DFT results

When a (100) film of ordered Mg0.8Zn0.2O (~13 Å thick ({211} of the parent cubic lattice), outermost Mg replaced by Sn) is calculated with HSE06@PBE, the ionization energy is 6.60 eV. As measured, Co2GaMn (Fm-3m) has an ordered moment of 3 μB (L21, for Mn). We ran DFT-r2SCAN on Heusler Co2GaMn in Fm-3m, cubic and found that its density of states within about 0.2 eV of the Fermi level is 0.609 states/eV per atom, its mean Fermi velocity is 2.297 10⁵ m/s, its spin polarisation near the Fermi level is 25.69 % and its largest spin moment on one atom is 2.888 μB. When Sb substituting for Sn in TiSnS3Se in P3m1 (1 in 4) is calculated with MACE-MPA-0+D3(BJ) (machine-learned potential), the substitution energy is 0.82 eV. We ran PBE+SOC on orthorhombic Ag2Mg in Immm, orthorhombic and found that its density of states within about 0.2 eV of the Fermi level is 0.282 states/eV per atom and its mean Fermi velocity is 12.73 10⁵ m/s. We ran DFT-r2SCAN on the Cu_Ni defect in cubic Co3NiSi8 in Pm-3m, cubic (on 1 of 4 sublattice sites) (remark: doubtful) and found that its substitution energy is 1.37 eV. When the (11-20) surface plane of hexagonal AlCu in P-6m2, hexagonal (9.8 Å slab) is calculated with DFT-PBE, the work function is 3.99 eV. We ran r2SCAN+D3(BJ) on monoclinic Hf2SSe5Zr in Cm, monoclinic and found that its lattice constant a is 19.41 Å, its lattice constant b is 3.739 Å, its lattice constant c is 6.153 Å, its density is 6.508 g/cm³, its mean distance to the nearest neighbour is 2.619 Å and its β of the conventional cell is 90.16 °. When a sheet of SnSb2Te4 in R-3m (2 layers) is calculated with DFT-PBE, the calculated band gap is 0.36 eV.